A15 V3Al, neutral aluminum vacancy, 32-atom supercell / DFT-PBE (remark: doubtful) / density of states within about 0.4 eV of the Fermi energy 1.561 states/eV per atom
Li2IrGa (F-43m) / r²SCAN+rVV10 / density of states within about 0.4 eV of the Fermi energy 0.273 states/eV per atom
HfZrTi4N6 (C2/m, no. 12), neutral titanium vacancy (site 1 of 2), 24-atom supercell / DFT-PBEsol / density of states within about 0.4 eV of the Fermi energy 0.335 states/eV per atom
C15 CaAl2, zirconium incorporated on the calcium sublattice, doped with 12.5% zirconium / r²SCAN+rVV10 / density of states within about 0.4 eV of the Fermi energy 0.410 states/eV per atom
fluorite-type cobalt disilicide (Fm-3m, no. 225), neutral interstitial boron, 48-atom supercell / RPBE / density of states within about 0.4 eV of the Fermi energy 0.279 states/eV per atom
WHf2MoSe8 (Pmm2) / PBE+D3(BJ) / density of states within about 0.4 eV of the Fermi energy 0.533 states/eV per atom / ΔE_mix vs. Pmm2 WMo3Se8 and Pmm2 WHf3Se8 54.23 meV atom⁻¹
Pt2Sn3 (P6_3/mmc, no. 194), neutral tin vacancy (6-fold site), 30-atom supercell / DFT-PBEsol (remark: doubtful) / density of states within about 0.4 eV of the Fermi energy 0.379 states/eV per atom
TaVWN3 (P-6, no. 174) / optB88-vdW / density of states within about 0.4 eV of the Fermi energy 0.564 states/eV per atom / Hill shear modulus 144.4 GPa / E_Hill 371.7 GPa / elastic stiffness constant C11 463.7 GPa / elastic stiffness constant C12 237.2 GPa / elastic stiffness constant C13 149.8 GPa
GeSb2Se2Te2 (R-3m), neutral Se-on-Te antisite, 28-atom cell / LAK (remark: doubtful: the cells may differ in a second way, such as a distortion that only some of them made, so their differences needn't come from the stated change) / density of states within about 0.4 eV of the Fermi energy 0.256 states/eV per atom
Si4GeC3 (P-43m, no. 215), aluminum incorporated on the silicon sublattice, doped with 25% aluminum / SCAN (remark: doubtful: the average over energy may be far from the value at the Fermi level itself, and can even change the other way) / density of states within about 0.4 eV of the Fermi energy 0.207 states/eV per atom
L12 LaPd3 (Pm-3m, no. 221), neutral interstitial palladium, 32-atom supercell / DFT-r2SCAN (remark: doubtful) / density of states within about 0.4 eV of the Fermi energy 0.254 states/eV per atom
ordered Sn0.25Ge0.75 (P3m1, no. 156), neutral tin vacancy (next to 1 Ge and 3 Sn), 36-atom supercell / DFT-PBEsol / density of states within about 0.4 eV of the Fermi energy 0.220 states/eV per atom
Ti3Sb (Pm-3n), Cd substituting for Sb, 25% Cd / optB88-vdW (remark: doubtful: the average over energy may be far from the value at the Fermi level itself, and can even change the other way) / density of states within about 0.4 eV of the Fermi energy 1.422 states/eV per atom
ordered W0.6Mo0.4 (I4/mmm, no. 139), neutral tungsten vacancy (next to 4 Mo and 4 W), 25-atom supercell / DFT-PBEsol (remark: doubtful) / density of states within about 0.4 eV of the Fermi energy 0.549 states/eV per atom
β-TiCl3 (P63/mcm), neutral C interstitial, 24-atom cell / DFT-PBEsol / density of states within about 0.4 eV of the Fermi energy 0.363 states/eV per atom / net μ_spin per cell 0.000 Bohr magnetons / largest on-site spin moment 0.001 Bohr magnetons
MoCoAl10 (R-3, no. 148), zinc incorporated on the aluminum sublattice (next to 9 Al and 3 Co), doped with 10% zinc / DFT-PBEsol / density of states within about 0.4 eV of the Fermi energy 0.358 states/eV per atom
carborundum (SiC) (Cm, no. 8) / DFT-r2SCAN (remark: doubtful) / density of states within about 0.4 eV of the Fermi energy 0.116 states/eV per atom
Pt3CuAl8 (Cmmm, no. 65), gallium incorporated on the aluminum sublattice (next to 4 Pt), 1 out of 16 / DFT-PBEsol / density of states within about 0.4 eV of the Fermi energy 0.365 states/eV per atom
ordered Sn0.5Ge0.5Se2 (P2/m, no. 10), neutral germanium on the tin site, biaxially strained by +1.5% in the (100) plane ({0001} in hexagonal notation), cell of 24 atoms / rev-vdW-DF2 / density of states within about 0.4 eV of the Fermi energy 0.305 states/eV per atom
TiMoAl4 (Amm2, no. 38) / DFT-PBEsol / density of states within about 0.4 eV of the Fermi energy 0.621 states/eV per atom
Ta2W4CN5 (Cm) / DFT-PBEsol / density of states within about 0.4 eV of the Fermi energy 0.385 states/eV per atom / ΔE_mix vs. Amm2 TaW2N3 and Amm2 TaW2C3 -37.59 meV atom⁻¹
ordered NiSi0.75Ge0.25 (Pm, no. 6), zinc incorporated on the silicon sublattice (next to 2 Ge and 6 Ni), doped with 8.33% zinc / DFT-PBE / density of states within about 0.4 eV of the Fermi energy 0.276 states/eV per atom
NbReSi (P31m, no. 157), neutral silicon vacancy (9-fold site), 27-atom supercell / DFT-PBE / density of states within about 0.4 eV of the Fermi energy 0.457 states/eV per atom
titanium monosilicide (TiSi) (Cmmm, no. 65), zirconium incorporated on the titanium sublattice, 1 out of 16 / DFT-r2SCAN / density of states within about 0.4 eV of the Fermi energy 0.562 states/eV per atom
CdCuGe (Ima2, no. 46), bismuth incorporated on the germanium sublattice, 1 out of 8 / DFT-PBE / density of states within about 0.4 eV of the Fermi energy 0.344 states/eV per atom
TiWAl6 (C2/m) / AM05 / density of states within about 0.4 eV of the Fermi energy 0.305 states/eV per atom
HfZr2CN2 (P-3m1, no. 164), phosphorus incorporated on the carbon sublattice, 1 out of 4 / DFT-r2SCAN / density of states within about 0.4 eV of the Fermi energy 0.290 states/eV per atom
ThCr2Si2-type BaRh2As2 (I4/mmm, no. 139) / DFT-r2SCAN / density of states within about 0.4 eV of the Fermi energy 0.626 states/eV per atom
TaWSe4 (P-6m2, no. 187) / vdW-DF-cx / density of states within about 0.4 eV of the Fermi energy 0.367 states/eV per atom
NaAlSi (P4/nmm, no. 129), neutral interstitial hydrogen, 24-atom supercell / WC (remark: doubtful: the average over energy may be far from the value at the Fermi level itself, and can even change the other way) / density of states within about 0.4 eV of the Fermi energy 0.171 states/eV per atom
Sc3TiN4 (Pm-3m, no. 221), neutral nitrogen vacancy (next to 6 Sc), 32-atom supercell / DFT-PBE / density of states within about 0.4 eV of the Fermi energy 0.221 states/eV per atom
NbWSe2Te2 (P3m1), Cl substituting for Te (site 1 of 4), 1 in 12 / DFT-PBE (remark: doubtful: the average over energy may be far from the value at the Fermi level itself, and can even change the other way) / density of states within about 0.4 eV of the Fermi energy 0.487 states/eV per atom